rhombohedral Ba4ZrTa2RuO12 (R-3m) by PBEsol+DMFT => long-time d-shell moment in the paramagnet (maximum over sites) 0.032 Bohr magnetons, maximum short-time (τ = 0) d-shell moment 1.051 Bohr magnetons
stannite-type Cu2HgSiTe4 by SevenNet-0 (machine-learned potential) => volume per atom 28.7 Å3/atom
tetragonal TiPd8 (I4/mmm) by MEAM (force field) => lowest zone-center optical phonon frequency (negative if imaginary) 110.8 1/cm
ScHf2NiCu2Al3 (Amm2), neutral Sc vacancy, 36-atom cell by r²SCAN => average outward displacement of the defect's nearest neighbors -0.014 Å, maximum atomic displacement in the host lattice 0.050 Å
rhombohedral ScGa2CrO6 (R3) by PBEsol => Debye temperature (elastic) 610.3 K
KCaClBr2 (Cmcm), (100) surface, 8.4 Å film by r2SCAN+D3(BJ)-ATM => EA 1.95 eV
Rb2CdSnTe4 (I-42m), (100) surface, 13.1 Å film by r²SCAN => ionization energy 5.53 eV
tetragonal Sc2Zr2Ag (I4/mmm) by r2SCAN+D3(BJ)-ATM => near-Fermi-level density of states (DOS, window half-width ≈ 0.4 eV) 1.163 states/eV per atom
U2N2Te (I4/mmm), (101) surface, 11.0 Å film by PBEsol+SOC => E_surf 1.31 J m⁻²
Sn5Ge6Si5 (P1) by r²SCAN => lattice parameter a 4.148 Å, lattice parameter b 7.194 Å, c-axis lattice parameter 14.24 Å
monoclinic SrCu2In5 (C2/m), (0 0 1) surface plane, 12.1 Å thin film by PBEsol => near-Fermi-level density of states (DOS, window half-width ≈ 0.2 eV) 0.405 states/eV per atom
monoclinic CdAl4SbAsP2Se (Pm) by PET-OMAD-S (machine-learned potential) => formation energy per atom -0.42 eV/atom